Simulation summary

formula	space group	functional	remark	result
Fe8 Mn1 Pd4 Pt3	P4mm, no. 99	MACE-MPA-0 (machine-learned potential)	-	lowest optical phonon at the zone centre (negative if imaginary) 31.93 cm⁻¹
Bi1 Cs1 Ge1 I6	P312, no. 149	DFT (PBEsol)	-	lowest optical phonon at the zone centre (negative if imaginary) 14.79 cm⁻¹; mean electronic relative permittivity 4.707; long-wavelength refractive index (mean over directions) 2.170
Mo7Co	R-3m	SevenNet-0 (machine-learned potential)	not the ground state	lowest optical phonon at the zone centre (negative if imaginary) -38.55 cm⁻¹
Au4 Pd3 Sc2	C2/m, no. 12	DFT (PBEsol)	-	lowest optical phonon at the zone centre (negative if imaginary) 68.54 cm⁻¹